DFT results

short-circuited TiN(111)/Hf₀.₅Zr₀.₅O₂(001)/TiN(111) capacitor with a polar Pca2_1 film and Ti-terminated electrodes, 8 cation planes thick, ordered alloy, rock-salt TiN strained to fit the film, abrupt single-domain model, polarization counted from cubic fluorite, polarized from bottom to top, with one added O atom between cation planes 3 and 4 from the bottom, one per 79 Å², neutral cell, planes counted from the interface that the polarization points away from by r²SCAN+rVV10 (remark: not checked against measurements; the film became distorted at an interface) -> out-of-plane polar shift between the cation and anion sublattices at cation layer 2 0.32 Å, out-of-plane polar shift between the cation and anion sublattices at cation layer 3 0.33 Å, out-of-plane polar shift between the cation and anion sublattices at cation layer 4 0.23 Å, out-of-plane polar shift between the cation and anion sublattices at cation layer 5 0.17 Å, out-of-plane polar shift between the cation and anion sublattices at cation layer 6 0.18 Å, out-of-plane polar shift between the cation and anion sublattices at cation layer 7 0.11 Å
short-circuited TiN(111)/ZrO₂(001)/TiN(111) capacitor with a polar Pca2_1 film and Ti-terminated electrodes, 8 cation planes thick, rock-salt TiN strained to fit the film, abrupt single-domain model, polarization counted from cubic fluorite, with 1/2 O added for each outermost cation at its top interface, polarized toward the top interface, planes counted from the interface that the polarization points away from by r²SCAN+rVV10 (remark: not checked against measurements) -> out-of-plane polar shift between the cation and anion sublattices at cation layer 2 0.24 Å, out-of-plane polar shift between the cation and anion sublattices at cation layer 3 0.26 Å, out-of-plane polar shift between the cation and anion sublattices at cation layer 4 0.26 Å, out-of-plane polar shift between the cation and anion sublattices at cation layer 5 0.26 Å, out-of-plane polar shift between the cation and anion sublattices at cation layer 6 0.25 Å, out-of-plane polar shift between the cation and anion sublattices at cation layer 7 0.17 Å
a shorted capacitor of polar (Pca21) ZrO2 (001) between Mo(110) electrodes, 8 cation planes thick, bcc Mo strained to fit the film, abrupt single-domain model, polarization counted from cubic fluorite, with 1 O added for each outermost cation at its top interface, polarized toward the top interface, planes counted from the interface that the polarization points away from by r²SCAN+rVV10 (remark: not checked against measurements) -> out-of-plane polar shift between the cation and anion sublattices at cation layer 2 0.27 Å, out-of-plane polar shift between the cation and anion sublattices at cation layer 3 0.28 Å, out-of-plane polar shift between the cation and anion sublattices at cation layer 4 0.29 Å, out-of-plane polar shift between the cation and anion sublattices at cation layer 5 0.29 Å, out-of-plane polar shift between the cation and anion sublattices at cation layer 6 0.29 Å, out-of-plane polar shift between the cation and anion sublattices at cation layer 7 0.29 Å
a shorted capacitor of polar (Pca21) Hf0.5Zr0.5O2 (001) between Ag(111) electrodes, 8 cation planes thick, ordered alloy, fcc Ag strained to fit the film, abrupt single-domain model, polarization counted from cubic fluorite, polarized from bottom to top, with one O moved from the film's outermost layer into the electrode at the bottom interface, one per 79 Å², neutral cell, planes counted from the interface that the polarization points away from by r²SCAN+rVV10 (remark: not checked against measurements) -> out-of-plane polar shift between the cation and anion sublattices at cation layer 2 0.31 Å, out-of-plane polar shift between the cation and anion sublattices at cation layer 3 0.32 Å, out-of-plane polar shift between the cation and anion sublattices at cation layer 4 0.32 Å, out-of-plane polar shift between the cation and anion sublattices at cation layer 5 0.33 Å, out-of-plane polar shift between the cation and anion sublattices at cation layer 6 0.33 Å, out-of-plane polar shift between the cation and anion sublattices at cation layer 7 0.36 Å